DFT results

## monoclinic Te11Se(001) [C2], 5.9 Å thick film
PBEsol results
surface energy per unit area: 0.29 J m⁻²

## delafossite CoPdO2(11-20) [R-3m], 5.7 Å thick film
PBEsol results
remark: doubtful: it includes the strain energy of another functional's geometry
surface energy per unit area: 1.75 J m⁻²

## monoclinic Al5Ni2(100) [C2/m], 8.9 Å thick film
LDA results
remark: doubtful: it includes the strain energy of another functional's geometry
surface energy per unit area: 1.35 J m⁻²

## LiSbSe2 [Cm], (010) surface, 11.2 Å film
PET-MAD-S 1.6 (machine-learned potential) results
surface energy per unit area: 0.14 J m⁻²

## face-centered cubic tin(110), 3.4 Å thick film
LDA results
surface energy per unit area: 0.60 J m⁻²
observed: Sn (phase not stated): mean surface energy 0.68 J/m² (at melting point)

## MnP-type NiSi [Pnma], (100) surface, 7.8 Å film
PET-OMat-S (machine-learned potential) results
surface energy per unit area: 1.98 J m⁻²

## ferrite (iron), (001) slab, 9.9 Å thick film
EAM (force field) results
surface energy per unit area: 1.79 J m⁻²
observed: Fe (Im-3m): mean surface energy 1.95 J/m² (in ultra high vacuum or helium)

## tetragonal Pd2LaSb2(100) [P4/nmm], 9.4 Å thick film
r²SCAN+rVV10 results
remark: doubtful: it includes the strain energy of another functional's geometry
surface energy per unit area: 1.00 J m⁻²

## α-PbF2 [Pnma], (010) surface, 9.6 Å film
PET-MAD-S 1.6 (machine-learned potential) results
surface energy per unit area: 0.40 J m⁻²

## rhombohedral Cd5SSe4(11-20) [R3m], 4.3 Å thick film
PBE results
surface energy per unit area: 0.22 J m⁻²

## orthorhombic indium monosulfide(010) [Pnnm], 21.3 Å thick film
PBEsol results
surface energy per unit area: 0.79 J m⁻²

## cubic aluminum nitride(110) [F-43m], 6.2 Å thick film
r2SCAN results
surface energy per unit area: 2.49 J m⁻²

## Te2GeO6 [P21/c], (010) surface, 6.9 Å film
PBE+D3 results
remark: doubtful: it includes the strain energy of another functional's geometry
surface energy per unit area: 0.70 J m⁻²

## tetragonal SnPb2Se2Te(110) [I4/mmm], 9.2 Å thick film
MACE-MPA-0 (machine-learned potential) results
surface energy per unit area: 0.21 J m⁻²

## orthorhombic TiHfSi4(110) [F222], 4.2 Å thick film
PBEsol results
surface energy per unit area: 2.12 J m⁻²

## tetragonal ZnMg4O5(110) [I4/mmm], 6.3 Å thick film
PBEsol results
surface energy per unit area: 0.96 J m⁻²

## rhombohedral SnCdPAs(11-20) [R3m], 6.4 Å thick film
PBEsol results
surface energy per unit area: 0.52 J m⁻²

## theta-Al2O3 [C2/m], (001) surface, 16.4 Å film
rigid-ion Morse (force field) results
surface energy per unit area: 2.47 J m⁻²
observed: Al2O3 (phase not stated): mean surface energy 0.905 J/m² (face)

## tetragonal magnesium antimonate (MgSb2O6) [P42/mnm], (100) slab, 4.7 Å thick film
r2SCAN results
surface energy per unit area: 1.51 J m⁻²

## hexagonal silicon carbide (SiC) [P63/mmc], (11-20) slab, 5.7 Å thick film
non-SCC DFTB (tight binding) results
surface energy per unit area: 1.66 J m⁻²
observed: SiC (hexagonal, P63mc): mean surface energy 3 J/m²

## chalcopyrite cadmium germanium phosphide(110) [I-42d], 6.1 Å thick film
PBE results
remark: doubtful: it includes the strain energy of another functional's geometry
surface energy per unit area: 0.59 J m⁻²

## rhombohedral bismuth(11-20) [R-3m], 11.5 Å thick film
PBE results
surface energy per unit area: 0.36 J m⁻²
observed: Bi (phase not stated): mean surface energy 0.55 J/m² (523 K, approximate value)

## orthorhombic NiPtSi2(100) [Pmn21], 5.3 Å thick film
PET-OMAD-S (machine-learned potential) results
surface energy per unit area: 1.81 J m⁻²

## orthorhombic silver thiophosphate (Ag3PS4) [Pmn21], (100) slab, 3.8 Å thick film
PBE+D3(BJ) results
remark: doubtful: it includes the strain energy of another functional's geometry
surface energy per unit area: 0.57 J m⁻²